Computed values

When strontium cobalt tungsten oxide (SrCoWO₆) (C2) is calculated with r2SCAN+U shifted to the HSE06 gap, the refractive index n (λ → ∞) is 2.22, the high-frequency dielectric constant is 4.93, the refractive index at a wavelength of 589 nm is 2.35, the optical anisotropy Δn in the long-wavelength limit is 0.249, the Δn(589 nm) is 0.326 and the Abbe number V_d is 11.
We ran r2SCAN+U shifted to the HSE06 gap on sodium calcium iron oxide (Na₂CaFeO₄) (I4̄) and found that its refractive index n (λ → ∞) is 1.89, its high-frequency dielectric constant is 3.59, its refractive index at a wavelength of 589 nm is 1.99, its optical anisotropy Δn in the long-wavelength limit is 0.261, its Δn(589 nm) is 0.324 and its Abbe number V_d is 11.
As measured, ZrS2 (P-3m1) has a refractive index of 3.14 (in the basal plane) and an electronic permittivity of 9.23 (in the basal plane, infrared reflectivity). When ZrS2 (R-3m) is calculated with r2SCAN+rVV10 shifted to the HSE06 gap, the refractive index n (λ → ∞) is 2.82, the high-frequency dielectric constant is 7.96, the refractive index at a wavelength of 589 nm is 3.27, the optical anisotropy Δn in the long-wavelength limit is 0.402, the Δn(589 nm) is 0.579 and the direct absorption edge (α = 1 μm⁻¹) is 2.54 eV.
We ran r2SCAN+rVV10 shifted to the HSE06 gap on thallium cadmium neptunium chloride (TlCdNpCl₆) (P3̄1c) and found that its refractive index n (λ → ∞) is 1.79, its high-frequency dielectric constant is 3.20, its refractive index at a wavelength of 589 nm is 1.83, its optical anisotropy Δn in the long-wavelength limit is 0.046, its Δn(589 nm) is 0.058 and its Abbe number V_d is 29.